Simulation summary

| compound | space group | system | functional | remark | result |
|---|---|---|---|---|---|
| 1T-titanium disulphide | - | uniaxial [11-20] strain of +2%, laterally clamped | rVV10 | - | frequency of the lowest Γ-point optical mode (negative values denote imaginary frequencies) 83.78 1/cm |
| GaAl5P5As | Cm | +2% biaxial strain in the (001) plane | GGA-PBEsol | - | frequency of the lowest Γ-point optical mode (negative values denote imaginary frequencies) 81.75 1/cm; average ε∞ 9.020; directionally averaged long-wavelength refractive index 3.003 |
| Ga5N2P3 | No. 44 | - | PET-OMAD-S (machine-learned potential) | - | frequency of the lowest Γ-point optical mode (negative values denote imaginary frequencies) 77.07 1/cm |
| InAl2P2N | No. 44 | - | PET-OMat-S+D3(BJ) (machine-learned potential) | - | frequency of the lowest Γ-point optical mode (negative values denote imaginary frequencies) 120.0 1/cm; average lattice thermal conductivity at 300 K 25.44 W/m-K; average lattice thermal conductivity of the isotopically pure crystal at 300 K 25.51 W/m-K |
| Ge3SeS5 | R3 | - | r2SCAN+D3(BJ) | - | frequency of the lowest Γ-point optical mode (negative values denote imaginary frequencies) 103.3 1/cm |
| Cs2RbInF4 | No. 10 | - | HSE12s | - | frequency of the lowest Γ-point optical mode (negative values denote imaginary frequencies) -89.38 1/cm |
| Au2Al | No. 65 | - | HSE | - | frequency of the lowest Γ-point optical mode (negative values denote imaginary frequencies) -46.54 1/cm |
| LiLuPdSn | No. 216 | - | SG4 | - | frequency of the lowest Γ-point optical mode (negative values denote imaginary frequencies) 138.1 1/cm; ne − no 0.000 |
| CrFe4 | No. 139 | - | PET-OMat-S (machine-learned potential) | - | frequency of the lowest Γ-point optical mode (negative values denote imaginary frequencies) 161.1 1/cm |
| Ba2LaRuO6 | No. 148 | under biaxial strain of +1.5% in the (0001) plane, other dimensions fixed | HISS | not the ground state | frequency of the lowest Γ-point optical mode (negative values denote imaginary frequencies) 56.40 1/cm |
| ditantalum silicide | No. 140 | under biaxial strain of +3% in the (001) plane, other dimensions fixed | HSE | - | frequency of the lowest Γ-point optical mode (negative values denote imaginary frequencies) 105.9 1/cm |
| VF5 | P4/n | - | r2SCAN+D3(BJ) | doubtful: two programs disagree under rVV10 | frequency of the lowest Γ-point optical mode (negative values denote imaginary frequencies) 59.08 1/cm |